Computed values

CaLa2SnO6 (#146)
functional: PBEsol
calculated band gap: 3.78 eV

KN3 (#166)
functional: r2SCAN+D4
hole mass (harmonic mean over directions): 2.274 m_e

GdGa3O6 (R3), +2.4% uniaxial strain along [0001]
functional: HSE06
calculated band gap: 4.42 eV

Tl2CdZnF6 (#123)
functional: PBEsol
volume: 15.6 Å³ per atom